Simulation summary

We ran r2SCAN ΔSCF on r2SCAN+rVV10 geometries on a C atom (in CH2O; bonded to 2 H and O, and to O of the surface) of reacted HCHO (turned into CH3O2 (with OH from the slab, on Si)) on hydroxylated α-cristobalite SiO2(101) (single silanols, 4.9 OH/nm²) (coverage = 0.61/nm2) (remark: not checked against measurements; other products may be lower) and found that its ΔEB(C 1s) relative to gaseous HCHO (reference C bound to 2 H and O) is -0.67 eV, its initial-state part of the C 1s shift (relative to C bonded to 2 H and O in gaseous HCHO) is 0.74 eV and its final-state (screening) part of the C 1s shift (relative to C bonded to 2 H and O in gaseous HCHO) is -1.41 eV. When a C atom (bonded to O, and to Ru of the surface) of intact adsorbed CO on pristine ruthenium (0001) substrate (coverage = 0.99/nm2) is calculated with PBEsol ΔSCF on r2SCAN+rVV10 geometries (remark: not checked against measurements), the ΔEB(C 1s) relative to O-bonded C in CO gas with the surface's pre-adsorption work function added is -5.58 eV. When a C atom (in C6H7; bonded to H and 2 C; one of 4 alike) of reacted Pt(MeCp)Me3 (split into C8H13Pt (on Si) and CH3 (on Si)) on Si(100)-p(2×2) (clean, buckled dimers) (coverage = 0.85/nm2) is calculated with r2SCAN ΔSCF on r2SCAN+rVV10 geometries (remark: not checked against measurements; other products may be lower; less sure, as electrons probably drifted into a level that the hole pulls down), the core-level C 1s binding-energy shift (relative to C bonded to H, 2 C and Pt in gaseous Pt(MeCp)Me3, 1.43, 1.43 and 2.33 Å from its heavy neighbours) is -0.61 eV and the final-state (screening) part of the C 1s shift (relative to C bonded to H, 2 C and Pt in gaseous Pt(MeCp)Me3, 1.43, 1.43 and 2.33 Å from its heavy neighbours) is -1.62 eV. When a C atom (bonded to 2 H, C and S) of intact adsorbed EtSH on bare RuAl(110) (coverage 1.00 per nm²) is calculated with PBEsol ΔSCF on r2SCAN+rVV10 geometries (remark: not checked against measurements; at best metastable, as a reacted form is lower), the core-level C 1s binding-energy shift (relative to C bonded to 2 H, C and S in gaseous EtSH, after adding the adsorbate-free surface's work function) is -1.70 eV. When a C atom (bonded to O and 2 C, and to Co of the surface) of intact adsorbed hexafluoroacetylacetone (enol) on adsorbate-free CoSi2(111) cut to expose an intact Si-Co-Si sandwich layer (coverage = 0.91/nm2) is calculated with r2SCAN ΔSCF on r2SCAN+rVV10 geometries (remark: not checked against measurements), the core-level C 1s binding-energy shift (relative to C bonded to O and 2 C in gaseous Hhfac, 1.23, 1.43 and 1.54 Å from its heavy neighbours, after adding the adsorbate-free surface's work function) is -3.41 eV, the initial-state part of the C 1s shift (relative to C bonded to O and 2 C in gaseous Hhfac, 1.23, 1.43 and 1.54 Å from its heavy neighbours, after adding the adsorbate-free surface's work function) is -0.24 eV and the final-state (screening) part of the C 1s shift (relative to C bonded to O and 2 C in gaseous Hhfac, 1.23, 1.43 and 1.54 Å from its heavy neighbours, after adding the adsorbate-free surface's work function) is -3.17 eV. We ran r2SCAN ΔSCF on r2SCAN+rVV10 geometries on a C atom (in C5H9O2; bonded to 4 C) of reacted tBuCOOH (split into C5H9O2 (on Zr) and H (on O)) on hydroxylated monoclinic ZrO2(-111), with 4.5 bridging OH per nm² (coverage 0.75 per nm²) (remark: not checked against measurements; other products may be lower) and found that its core-level C 1s binding-energy shift (relative to C bonded to 4 C in gaseous tBuCOOH) is -1.09 eV, its initial-state part of the C 1s shift (relative to C bonded to 4 C in gaseous tBuCOOH) is -0.01 eV and its final-state (screening) part of the C 1s shift (relative to C bonded to 4 C in gaseous tBuCOOH) is -1.08 eV. We ran RPBE ΔSCF on r2SCAN+rVV10 geometries on a C atom (bonded to H, O and C, and to Mo of the surface) of intact adsorbed benzaldehyde on pristine molybdenum (110) substrate (coverage = 0.89/nm2) (remark: not checked against measurements) and found that its core-level C 1s binding-energy shift (relative to C bonded to H, O and C in gaseous benzaldehyde, after adding the adsorbate-free surface's work function) is -2.65 eV. We ran r2SCAN ΔSCF on r2SCAN+rVV10 geometries on a C atom (bonded to 3 C and Ru; one of 2 alike) of intact adsorbed tricarbonyl(2,3-dimethylbutadiene)ruthenium on bare (100) face of TiN (coverage = 0.86/nm2) (remark: not checked against measurements; a charge-transfer final state, so the main line may lie higher) and found that its core-level C 1s binding-energy shift (relative to C bonded to 3 C and Ru in gaseous Ru(dmbd)(CO)3, after adding the adsorbate-free surface's work function) is -2.85 eV and its final-state (screening) part of the C 1s shift (relative to C bonded to 3 C and Ru in gaseous Ru(dmbd)(CO)3, after adding the adsorbate-free surface's work function) is -1.95 eV. When a C atom (in C4H12NSi; bonded to 3 H and Si; one of 2 alike) of reacted SiMe2(NMe2)2 (split into C4H12NSi (on Al and N) and C2H6N (on Al)) on bare (10-10) face of AlN (coverage = 1.08/nm2) is calculated with HSE06 ΔSCF on r2SCAN+rVV10 geometries (remark: not checked against measurements; other products may be lower), the C 1s core-electron binding energy shift (ΔCEBE) from C with 3 H and one Si as bonded neighbors in an isolated Me2Si(NMe2)2 molecule is -0.57 eV. We ran r2SCAN ΔSCF on a complex of a carbon substitutional on sulfur and a fluorine substitutional on sulfur in 2H-MoS2 in P6_3/mmc, No. 194 (2H polytype, at the measured lattice, charge -1, atom: C with 3 Mo at 1.94 to 1.99 Å and 1 F at 2.51 Å, part of the defect) (remark: such values missed their lab check) and found that its C 1s BE shift referenced to the carbon-on-sulfur defect with charge -2 is 0.78 eV, its C 1s BE shift due to initial-state effects, relative to the C-on-S defect at q = -2 is 0.60 eV and its final-state screening term in ΔEB(C 1s) relative to C_S(q = -2) is 0.18 eV. When a C atom (bonded to O and 2 C) of intact adsorbed acetylacetone (enol) on clean C54-TiSi2(001) (coverage = 0.64/nm2) is calculated with PBEsol ΔSCF on r2SCAN+rVV10 geometries (remark: not checked against measurements; the thin slab distorts; the surface is metastable, as it has a lower form), the core-level C 1s binding-energy shift (relative to C bonded to O and 2 C in gaseous Hacac, 1.25, 1.43 and 1.50 Å from its heavy neighbours, after adding the adsorbate-free surface's work function) is -2.82 eV. When a C atom (bonded to 2 C and S) of intact adsorbed PhSH on hydroxylated monoclinic HfO2(-111), with 2.3 terminal OH and 2.3 bridging OH per nm² (coverage 0.76 per nm²) is calculated with PBEsol ΔSCF on r2SCAN+rVV10 geometries (remark: not checked against measurements), the core-level C 1s binding-energy shift (relative to C bonded to 2 C and S in gaseous PhSH) is -0.82 eV. When a C atom (in C9H15Pt; bonded to H, 2 C and Pt; one of 2 alike) of the adsorbed product of the step Pt(MeCp)Me3 → C9H15Pt* + H* (Pt(MeCp)Me3 dissociates at a C-H bond of the ring's methyl) on bare Ir(111) (coverage 0.98 per nm²) is calculated with r2SCAN ΔSCF on r2SCAN+rVV10 geometries (remark: not checked against measurements; the product may have lower forms), the core-level C 1s binding-energy shift (relative to C bonded to H, 2 C and Pt in gaseous Pt(MeCp)Me3, 1.43, 1.43 and 2.33 Å from its heavy neighbours, after adding the adsorbate-free surface's work function) is 0.31 eV, the initial-state part of the C 1s shift (relative to C bonded to H, 2 C and Pt in gaseous Pt(MeCp)Me3, 1.43, 1.43 and 2.33 Å from its heavy neighbours, after adding the adsorbate-free surface's work function) is 2.58 eV and the final-state (screening) part of the C 1s shift (relative to C bonded to H, 2 C and Pt in gaseous Pt(MeCp)Me3, 1.43, 1.43 and 2.33 Å from its heavy neighbours, after adding the adsorbate-free surface's work function) is -2.27 eV. When a C atom (bonded to 3 C and Ru) of intact adsorbed Ru(EtCp)2 on pristine tungsten (110) substrate (coverage = 0.88/nm2) is calculated with r2SCAN ΔSCF on r2SCAN+rVV10 geometries (remark: not checked against measurements; partly dissociated, with a bond stretched by over 18%), the core-level C 1s binding-energy shift (relative to C bonded to 3 C and Ru in gaseous Ru(EtCp)2, after adding the adsorbate-free surface's work function) is -0.38 eV, the initial-state part of the C 1s shift (relative to C bonded to 3 C and Ru in gaseous Ru(EtCp)2, after adding the adsorbate-free surface's work function) is 1.97 eV and the final-state (screening) part of the C 1s shift (relative to C bonded to 3 C and Ru in gaseous Ru(EtCp)2, after adding the adsorbate-free surface's work function) is -2.35 eV. We ran PBEsol ΔSCF on r2SCAN+rVV10 geometries on a C atom (bonded to H, O and 2 C) of intact adsorbed iPrOH on pristine (0001) facet of α-phase Al2O3 (coverage = 0.73/nm2) (remark: not checked against measurements) and found that its core-level C 1s binding-energy shift (relative to C bonded to H, O and 2 C in gaseous iPrOH) is 0.45 eV. When a C atom (bonded to H and 2 C) of intact adsorbed aniline on pristine cobalt (0001) substrate (coverage = 1.19/nm2) is calculated with PBEsol ΔSCF on r2SCAN+rVV10 geometries (remark: not checked against measurements), the C 1s core-level shift relative to C bonded to H and 2 C in gas-phase aniline (heavy-atom neighbors at 1.39 and 1.39 Å), with the work function of the adsorbate-free surface added is -0.21 eV. When a C atom (in C3H5O; bonded to 3 H and C) of reacted EtCOOH (split into C3H5O (on Ni and Si) and OH (on Si)) on clean NiSi(010) slab (Miller indices referred to the Pnma cell with b shortest) (coverage = 0.89/nm2) is calculated with r2SCAN ΔSCF on r2SCAN+rVV10 geometries (remark: not checked against measurements; the thin slab distorts; the surface is metastable, as it has a lower form; other products may be lower), the C 1s binding energy shift relative to C bonded to 3 H and C in gas-phase propionic acid, after adding the work function of the adsorbate-free surface is -1.86 eV, the initial-state part of the C 1s shift (relative to C bonded to 3 H and C in gaseous EtCOOH, after adding the adsorbate-free surface's work function) is 0.12 eV and the final-state (screening) part of the C 1s shift (relative to C bonded to 3 H and C in gaseous EtCOOH, after adding the adsorbate-free surface's work function) is -1.98 eV. We ran r2SCAN ΔSCF on r2SCAN+rVV10 geometries on a C atom (bonded to 3 H and Al; one of 2 alike) of intact adsorbed AlMe2(OiPr) on Si3N4 (amorphous, 4.3 NH2 + 4.3 NH per nm²) (coverage = 0.86/nm2) (remark: not checked against measurements; one small patch, and a learned potential made the glass; the surface is metastable, as it has a lower form) and found that its C 1s XPS chemical shift vs. gas-phase DMAI (its C bonded to 3 H and Al) is -2.19 eV, its initial-state part of the C 1s shift (relative to C bonded to 3 H and Al in gaseous AlMe2(OiPr)) is -1.28 eV and its final-state (screening) part of the C 1s shift (relative to C bonded to 3 H and Al in gaseous AlMe2(OiPr)) is -0.91 eV. When a C atom (in CO; bonded to O, and to Ni of the surface) of reacted Ni(CO)4 (split into C3NiO3 (on Al and Ni) and CO (on Ni)) on bare NiAl(110) (coverage 1.08 per nm²) is calculated with RPBE ΔSCF on r2SCAN+rVV10 geometries (remark: not checked against measurements; other products may be lower), the C 1s core-electron binding energy shift (ΔCEBE) from the C with bonded neighbours O and Ni in Ni(CO)4 vapour, once the pre-adsorption work function is added to the surface value is -3.05 eV. When a C atom (bonded to F and 2 C, and to Ga of the surface) of intact adsorbed hexafluorobutadiene on bare amorphous InGaZnO4 (coverage 0.86 per nm²) is calculated with HSE06 ΔSCF on r2SCAN+rVV10 geometries (remark: not checked against measurements; one small patch, and a learned potential made the glass; a bond of the surface opens), the core-level C 1s binding-energy shift (relative to C bonded to 2 C and F in gaseous C4F6) is -2.08 eV. We ran HSE06 ΔSCF on a C atom (bonded to 3 Si at 1.78 to 1.79 Å; 0.0 Å from the defect's centre; 0.8 Å into the 4H-SiC from the interface at the C face (000-1) of 4H-SiC) at a C dangling bond (backed by three Si) (charge -1; 0.8 Å into the 4H-SiC from the interface at the C face (000-1) of 4H-SiC) in a stack of SiO2/4H-SiC (polar faces, model 2) (remark: atoms' shifts narrowly missed their lab check; one small model of the interface) and found that its C 1s binding energy shift with respect to the same atom without the defect is -2.45 eV. We ran PBEsol ΔSCF on r2SCAN+rVV10 geometries on a C atom (bonded to H and 2 C, and to 2 Rh of the surface) of intact adsorbed Ru(EtCp)2 on bare Rh(111) (coverage 1.01 per nm²) (remark: not checked against measurements; partly dissociated, with a bond stretched by over 18%) and found that its C 1s binding energy shift relative to C bonded to H, 2 C and Ru in gas-phase Ru(EtCp)2 (1.43, 1.43 and 2.18 Å from its heavy neighbors), with the adsorbate-free surface's work function added is -0.15 eV. We ran HSE06 ΔSCF on r2SCAN+rVV10 geometries on a C atom (in CH4InO; bonded to 3 H and In) of the adsorbed product of the step O-InMe2* + H2O → O-InMe(OH)* + CH4 (earlier: InMe3 binds at O-H and loses Me as CH4) on (0001)-oriented wurtzite-phase ZnO, surface-hydroxylated to 5.6 bridging OH groups/nm² (coverage = 0.92/nm2) (remark: not checked against measurements; the slab has an unscreened polarization field; the product may have lower forms) and found that its chemical shift ΔEb of the C 1s core level relative to C with 3 H and one In as bonded neighbours in an isolated In(CH3)3 molecule is -1.61 eV.